When tricarbonyl(trimethylenemethane)ruthenium adsorbed on a full inhibitor layer of tris(dimethylamino)(methyl)silane (bound by SiMe(NMe2)3 + H* → SiC5H15N2* + C2H7N; 1.4 per nm²) on a-SiO2 slab with 4.1 surface OH per nm² (10 Pa gas pressure, 1.45 nm² cell) is calculated with transition-state theory on r²SCAN+rVV10 (remark: not checked against measurements; one patch of a glass that a learned potential made; the slab has a lower form; with estimated vibrations), the lg θ_eq for molecular adsorption at 250 °C, with no reactions considered is -8.3.
When gaseous TiH4 (name: titanium tetrahydride) is calculated with r²SCAN-D4//ωB97X-D3(BJ) (remark: not checked against measurements), the VIE is 11.02 eV, the first adiabatic ionization energy (cation relaxes to a rearranged structure) is 7.54 eV, the VEA is 1.17 eV, the adiabatic electron affinity (AEA) is 1.55 eV and the first VDE of the corresponding monoanion is 1.69 eV.
We ran transition-state theory on PBE0-D3(BJ) on the gas-phase reaction SeH(NEtMe) → Se + HNEtMe (remark: not checked against measurements; the products need a change of spin) and found that its lg(k∞/s⁻¹) at T = 200 °C is -1.9, its lg(k∞/s⁻¹) at T = 300 °C is 0.7 and its lg(k∞/s⁻¹) at T = 400 °C is 2.6.
We ran ωB97M-V//ωB97X-D3(BJ) on the gas-phase dissociation TaMeCl⁻ → TaCl⁻ + CH3 (remark: not checked against measurements; includes a large, rough spin-orbit shift; a ground state's spin is unsure) and found that its fragmentation energy at 0 K is 3.08 eV.
We ran ωB97M-V/SMD//B3LYP-D4 with no outer waters on Ce(C6H5O2)(H2O)7²⁺ (aq) (capped square antiprismatic, doublet, ligand bound by 1 phenolic O and 1 phenolic OH, protonated at coordinated phenolic O; ligand, in any protonation state: catecholate) and found that its HOMO level is -7.878 eV, its ε_LUMO (orbital may be diffuse) is 0.258 eV, its continuum-model energy of solvation is -930.2 kJ/mol and its dipole moment μ about the centre of mass is 18.09 D.
We ran r²SCAN-D4/SMD//B3LYP-D4 on the rupture by the aqueous HF2⁻ anion of the silicon-silicon bond in the Si(OSiH3)(SiH3)2-SiH3 cluster used to model silicon covered by its native oxide (with 3 extra explicit water molecules and 1 M etchant, via a direct route with no adduct, other than the lowest route identified) (remark: this method missed its lab check) and found that its ΔG‡ at 25 °C (maximum rise in G from the reactants or any prior minimum) is 105.8 kJ/mol.
We ran HSE06 on r²SCAN+rVV10 geometries on antipolar Hf0.5Zr0.5O2 (orthorhombic, Pbca, No. 61) with site occupancies of 6.25% Gd (cation) and 3.12% F (anion) (zero external stress, random alloy modelled by one Hf15Zr15Gd2O62F2 SQS) (remark: not checked against measurements) and found that its energy relative to the polar orthorhombic Pca2_1 phase is -7.3 meV per formula unit.
When the reaction HF(g) → HF(surface, split or whole) on restructured a-Al2O3 with F after adsorption of 5.4 HF molecules per nm² (1.11 nm^2 surface supercell) is calculated with r²SCAN+rVV10 (remark: not checked against measurements; a rebuilt layer, which a real surface needn't reach; one patch of a glass that a learned potential made), the mean ΔE_rxn from zero up to this coverage is -1.46 eV and the coverage-averaged reaction energy, 3.6 nm⁻² → this coverage is -1.41 eV.
When interstitial O in HfZrO4 in Pc (polar orthorhombic phase, Hf and Zr in alternate (001) planes, charge -2, atom: Zr with 8 O at 2.04 to 2.62 Å, 2.1 Å from the defect) is calculated with HSE06 ΔSCF on r²SCAN geometries (remark: such values missed their lab check, which had only other elements), the Zr 3d BE shift vs. pristine crystal is -0.33 eV.
We ran r²SCAN+rVV10//rev-vdW-DF2 on CH2C(OH)CHCO_ads on rhodium (111) (remark: the same calculation in rev-vdW-DF2 missed its lab check; the slab's lower magnetic state isn't used) and found that its adsorption energy, with more negative values meaning stronger binding is -3.59 eV and its formation energy taking CH4(g), H2O(g) and H2(g) as reference states is 4.23 eV.
When the gas-phase reaction BMe2(NHiPr) → BHMe2 + HN=CMe2 is calculated with transition-state theory on ωB97M(2)//PBE0-D3(BJ) (remark: not checked against measurements), the lg(k∞/s⁻¹) at T = 200 °C is -11.6, the lg(k∞/s⁻¹) at T = 300 °C is -7.2 and the lg(k∞/s⁻¹) at T = 400 °C is -4.1.
When the (100) surface of body-centered cubic tungsten with 3.7 oxygen atoms per square nanometer randomly deposited and then annealed (averaged over 2 independent structures, in-plane cell area 161 Å²) is calculated with r²SCAN (remark: the bare face reconstructs in this cell), the average W–O bond length between deposited atoms and the substrate is 1.94 Å.
We ran RPBE//r²SCAN+rVV10 on the reaction Ge2H6(g) + Cl* → GeH3* + GeH3Cl(g) (exchange with a surface group; the two bonds swap partners) at a surface Ge atom next to Ge on Cl-covered Si(001)-2×1 (periodic surface cell, 2.36 nm²) (remark: not checked against measurements) and found that its activation energy from the adsorbed state is 2.91 eV, its relative energy of the transition state (zero = separated reactants) is 3.06 eV and its reverse barrier from the adsorbed products is 2.00 eV.
We ran r²SCAN on a Zn atom (bonded to 3 O at 1.88 to 1.94 Å) in InGaZnO4 quenched into the amorphous state at 270 K ps⁻¹ (quenched structure 6, no defects) (remark: such values missed their lab check; a learned potential made the glass) and found that its nuclear quadrupole coupling constant C_Q of ⁶⁷Zn is 48.5 MHz and its quadrupolar asymmetry is 0.54.
We ran vdW-DF2 on acetic acid adsorbed on bare β-Mo2N(001) (adsorbed without dissociation, 0.69/nm²) (remark: the surface is metastable, as it has a lower form) and found that its length of the shortest adsorbate-to-surface C-Mo bond is 2.33 Å.
We ran rev-vdW-DF2//r²SCAN+rVV10 on Mo(CO)6 adsorbed on a full inhibitor layer of acetylacetone (enol) (bound by Hacac → C5H7O2* + ½ H2; 3.3 per nm²) on Mo (110), bare (simulation cell cross-section 1.54 nm²) (remark: not checked against measurements) and found that its molecular adsorption energy (negative if bound) is -0.38 eV.
When the reaction N-H* + GaMe3 → N-GaMe2* + CH4 (first ligand exchange) on Si(100)-(2×1), with one NH2 and one H on each dimer, and every NH2 on the same side of the row (1.18 nm² cell) is calculated with HSE06-D3(BJ)//r²SCAN+rVV10 with a ωB97M-V cluster correction (remark: r2SCAN+rVV10 missed its lab check on barriers), the activation energy from the adsorbed state is 1.46 eV, the transition state energy E_TS referenced to the non-interacting reactants is 0.44 eV, the reverse barrier from the adsorbed products is 2.08 eV and the overall ΔE‡ including the desorption step (greatest rise from any state to any that follows it) is 1.46 eV.
We ran CCSD(T)//ωB97X-D3(BJ) on the electron-attachment-induced cleavage of vapor-phase RuCl2Br2 into neutral RuClBr2 and the atomic chlorine anion (remark: not checked against measurements; some of this molecule's thresholds have a large triples correction) and found that its thermochemical threshold at 0 K is -1.07 eV.
When the As_Si–V_C complex in 4H-SiC in #186 (4H structure, charge state +1, at the carbon site coordinated by 4 Si at 1.88 to 1.90 Å and the silicon site coordinated by 4 C at 1.89 to 1.90 Å) is calculated with r²SCAN (remark: such values missed their lab check), the initial-state C 1s core-level binding-energy shift relative to the perfect crystal, averaged over 3 atoms 2.5 Å from the defect center is 0.75 eV and the initial-state C 1s core-level binding-energy shift relative to the perfect crystal, averaged over 6 atoms 3.2 Å from the defect center is 0.73 eV.
When SiCl3F* ⟶ SiCl2F* + Cl* at the Ni-terminated (100) facet of δ-phase Ni2Si (lattice constants b < a < c) is calculated with rev-vdW-DF2, the stretched Si-Cl bond length in the TS geometry (bond breaking) is 2.12 Å, the modulus of the imaginary harmonic frequency of the transition structure on a rigid slab is 87 cm^-1, the q_Bader(ads) at the TS is -0.18 e and the ZPE correction to the forward barrier is -0.02 eV.
We ran one-shot HSE06 on r²SCAN+rVV10 orbitals and geometries on a free-standing rutile (P42/mnm) GeO2(101) slab with 6 cation layers (2 adsorbed H2O per face in a 2×1 cell (46 Å²)) (remark: not checked against measurements) and found that its 0 K formation energy E_f relative to bulk rutile (P42/mnm) and H2O(g) is 139.8 meV per cation.
We ran LDA on a 3-layer stack of BN in Ab Ca Ab stacking (site letters run upward through the stack, cations lowercase and anions uppercase) (remark: not checked against measurements) and found that its E_VBM − E_vac (top side) is -6.031 eV and its E_CBM w.r.t. the vacuum above the top surface is -1.754 eV.
When the reaction O-H* + Mo(NtBu)2(NMe2)2 → O-Mo(NtBu)(NHtBu)(NMe2)2* (Mo(NtBu)2(NMe2)2 = bis(tert-butylimido)bis(dimethylamido)molybdenum) on Cu2O(100) with 5.6 bridging OH per nm² (a model of copper's native oxide) (1.43 nm² cell, gas at 10 Pa) is calculated with transition-state theory on optB88-vdW//r²SCAN+rVV10 (remark: r2SCAN+rVV10 missed its lab check on sticking probabilities; a higher saddle may lie on the way; an unconfirmed saddle; from a constrained structure, not a true saddle; the product can fall back, so it assumes a further step that takes 1 s; with estimated vibrations), the log10 of the site-normalised net rate (s⁻¹) at 150 °C, parallel reactions not considered is 0.0, the log10 of the site-normalised net rate (s⁻¹) at 250 °C, parallel reactions not considered is -3.6, the log10 of the site-normalised net rate (s⁻¹) at 350 °C, parallel reactions not considered is -6.1 and the log10 of the site-normalised net rate (s⁻¹) at 450 °C, parallel reactions not considered is -8.0.
When the breaking of the Ge-O bond in a cluster model of GeO2, Ge(OH)F2-OGe(OH)3, by HF with H3O⁺ participation in the aqueous phase (with 3 extra water molecules treated explicitly, 1 mol L⁻¹ preassembled etchant, via an associative pathway) is calculated with ωB97M-V/C-PCM//B3LYP-D4 (remark: this method missed its lab check; in ωB97M-V/SMD it lies below a neighboring minimum, so is no barrier from that side), the ΔG_TS1 referenced to the separate reactants (Ge–F bond making and H transfer, T = 25 °C) is 37.5 kJ/mol and the relative Gibbs energy of the third transition state (hydrogen transfer, 25 °C, separated reactants = 0) is -12.0 kJ/mol.